When Mg24ScAl15N32 [P1] is calculated with r2SCANh, the heat of formation is -1.15 eV/atom. When Al15FeGe16O48 [#149] is calculated with DFT-r2SCAN, the heat of formation is -2.40 eV/atom. We ran DFT-PBEsol on CuIn3Sb2Te2 [P-4m2] and found that its heat of formation is -0.14 eV/atom. We ran DFT-HSE06 on CuTl7S8O24F8 [#8] and found that its heat of formation is -1.48 eV/atom. We ran DFT-HSE06 on inverse spinel Al5LiO8 and found that its heat of formation is -3.09 eV/atom. We ran DFT-r2SCAN on SnZnAsP [#24] and found that its heat of formation is -0.26 eV/atom. We ran DFT-r2SCAN on B6P [R-3m] and found that its heat of formation is -0.33 eV/atom. Measurements on it find a formation enthalpy of -129.7 kJ/mol (298 K, from white phosphorus; uncertainty up to 25 kcal/mol; assumed Debye temperature used, vapour equilibrium). We ran HSEsol on HfLu11Sb3SiO28 [#12] and found that its heat of formation is -3.21 eV/atom. When magnesium nitride chloride [#166] is calculated with DFT-HSE06, the heat of formation is -1.23 eV/atom. We ran DFT-r2SCAN on Pt4Ni3Ta [#139] and found that its heat of formation is -0.40 eV/atom. We ran DFT-r2SCAN on Hf3CN2 [#71] and found that its heat of formation is -1.71 eV/atom. When beta-gallium(III) selenide is calculated with rev-vdW-DF2, the heat of formation is -0.56 eV/atom. In the lab, Ga2Se3 (phase not stated) shows a formation enthalpy of -406 kJ/mol, or -0.841 eV/atom (298 K, emf cell). We ran r2SCAN+rVV10 on InCaBr3 [#63] and found that its heat of formation is -1.68 eV/atom. When Ru7B3 [#186] is calculated with DFT-r2SCAN, the heat of formation is -0.14 eV/atom. When Ni3Zr2Ge4 [#64] is calculated with DFT-r2SCAN, the heat of formation is -0.60 eV/atom. We ran HSEsol on ScAsO3 [R3m] and found that its heat of formation is -2.52 eV/atom. We ran r2SCAN+rVV10 on SnBeCu2Te4 [#82] and found that its heat of formation is -0.23 eV/atom. When CuCo3Sc4 [#123] is calculated with DFT-r2SCAN, the heat of formation is -0.30 eV/atom. We ran DFT-r2SCAN on Al2SrSiO3N2 [#19] and found that its heat of formation is -2.38 eV/atom. When PdBaS2 [#63] is calculated with DFT-r2SCAN, the heat of formation is -1.44 eV/atom. We ran DFT-r2SCAN on Au4Mg4Ca3 [#71] and found that its heat of formation is -0.67 eV/atom. We ran DFT-PBEsol on Al2Y4N [#139] and found that its heat of formation is -0.69 eV/atom. We ran DFT-r2SCAN on Ca3PtZn2 [Pnma] and found that its heat of formation is -0.55 eV/atom. We ran r2SCAN+rVV10 on Hg3Cu2S4 [#15] and found that its heat of formation is -0.19 eV/atom. We ran r2SCAN+rVV10 on krutaite (copper diselenide) and found that its heat of formation is -0.14 eV/atom. Experimentally, CuSe2 (phase not stated) has a formation enthalpy of -10.3 kcal/mol, or -0.149 eV/atom (298 K). We ran HSE06+D3 on InSiSe3 [#162] and found that its heat of formation is -0.60 eV/atom. We ran DFT-HSE06 on MgBa2H6 [#164] and found that its heat of formation is -0.52 eV/atom. We ran r2SCAN+U on MnHgTeO6 [#149] and found that its heat of formation is -1.27 eV/atom. We ran DFT-r2SCAN on Rh2NiYB [#123] and found that its heat of formation is -0.74 eV/atom. We ran DFT-r2SCAN on LiGe2N3 [#36] and found that its heat of formation is -0.43 eV/atom. When ZnY2BaO5 [#62] is calculated with r2SCAN+rVV10, the heat of formation is -3.23 eV/atom. We ran DFT-r2SCAN on AlGa14MnO24 [#1] and found that its heat of formation is -2.15 eV/atom.